r²SCAN+rVV10 predicts that Cr3 Li3 Mn2 Se8 (space group P3̄m1, no. 164) has a volume of 18 A^3/atom.
PBE gives ThMn12-type YFe₁₂ (space group I4/mmm, no. 139) a volume of 13 A^3/atom.
r²SCAN+rVV10 gives C6 Cs1 P1 (space group C2/m, no. 12) a volume of 18 A^3/atom.
r²SCAN+U gives La2FeRhO6 (space group R-3) a volume of 12 A^3/atom.